Computed values

Crystal; Case; Method; Remark; net growth per cycle of aluminum at a deposition temperature of 100 °C [atoms/nm²]; net growth per cycle of copper at a deposition temperature of 100 °C [atoms/nm²]
thermal ALD of CuAl2 on Al/Cu-terminated θ-CuAl2(101) from Cu(hfac)(vtms), then Al(CH3)3, then H2; doses: 10 Pa for 2 s then 100 Pa for 10 s then 100 Pa for 10 s, with 5 s purges, hfac: hexafluoroacetylacetonate, vtms: vinyltrimethylsilane, SiC5H12; a mean-field microkinetic model on rev-vdW-DF2 (worse than guessing on published processes); "this model missed its lab check; the precursor already loosens a ligand as it lands; the model has no sink for the precursor's carbon, so any that stays limits growth; saturation is unsure, as dense layers rebuild the surface; no growth of CuAl2, with solid AlF3 favoured; that may be false, as this functional puts deposition too far uphill"; 0.00; 0.00